DFT results

Crystal, Space group, System, Method, Remark, Result
(001)-oriented tetragonal CaMg4Au2 surface, P42/mnm, t_film = 11.1 Å, r²SCAN, -, surface energy 0.93 J/m²
(101)-oriented tetragonal TaIr2 surface, I41/amd, t_film = 7.7 Å, HSE, -, work function 4.54 eV
(100)-oriented orthorhombic Y2RhNiAl surface, Imm2, t_film = 6.2 Å, GGA-PBEsol, -, surface energy 1.54 J/m²
tetragonal PdFeOTe, P4/nmm, -, CHGNet 0.3.0 (machine-learned potential), doubtful: it relaxed to a cell whose proportions differ from the given one's by over 8%, bulk modulus 81 GPa
Sc2Zn2O5, P-3m1, "neutral Zn vacancy, 36-atom cell", DD-RSH-CAM, "doubtful: the k-mesh, or the interpolation on it, may be too coarse", theoretical gap between filled and empty levels 0.965 eV
A15 Mo3Pt, -, "Pd_Mo center, 8.33% Pd-doped", WC, doubtful, density of states within about 0.4 eV of the Fermi level 0.864 states/eV per atom
monoclinic Pb2ZnO2Cl2, C2/m, "sheet, 2-layer stack", HSE, -, electron affinity 2.48 eV
(001)-oriented orthorhombic Sc2SbSe surface, Pnma, t_film = 6.7 Å, GGA-PBEsol, -, density of states within about 0.2 eV of the Fermi level 1.124 states/eV per atom